DFT results

crystal & space group & case & theory & remark & result \\
\hline
monoclinic hafnium oxide & - & F_O-S_O associate, charge 0, spin 1/2, on the O site with 3 Hf at a mean 2.08 Å and the O site with 3 Hf at a mean 2.08 Å, about C1 symmetry, nucleus: Hf with 5 O at 2.12 to 2.20 Å, 1 F at 2.30 Å and 1 S at 2.40 Å, with the most spin & DD-PBE0 on HSE06 geometries & hardly checked against measurements for such a metal; this charge is never the stable one; the orbital term is left out, and may be large; the isotropic part lacks core polarization & Hf-177 isotropic HFCC -34.2 MHz; ¹⁷⁷Hf anisotropic hyperfine parameter b (A∥ = a + 2b) -6.84 MHz \\
α-cristobalite SiO2(101) with 4.9 single silanols per nm² & - & band of the antisymmetric C-H stretch of CH2 bonded to C and N (one mode per cell) at the reacting site after the step O-H* + SiMe3(NEt2) → O-SiMe2(NEt2)* + CH4, 1.6 nm² cell & rev-vdW-DF2 & the product may have lower forms & mean bond length ⟨r⟩ of the stretching bonds 1.103 Å \\
PH3 on bare alpha-Al2O3(1-102) & - & coverage 0.82 per nm², intact & rev-vdW-DF2//r²SCAN+rVV10 & not checked against measurements & adsorption energy, defined as E(adsorbate/surface) − E(surface) − E(free adsorbate) -0.81 eV \\
β-silicon nitride & P63/m, hexagonal & Ag_i, charge -2, spin 1/2, about Cs symmetry, nucleus: Si with 4 N at 1.69 to 1.75 Å, 3.2 Å from the atom with the most spin, mean of 2 alike & HSE06 & this charge is never the stable one; the isotropic part lacks core polarization & weakest principal silicon-29 hyperfine coupling -31.3 MHz; intermediate-magnitude principal value of the ²⁹Si hyperfine tensor -31.7 MHz; ²⁹Si A-tensor eigenvalue of greatest magnitude -37.4 MHz \\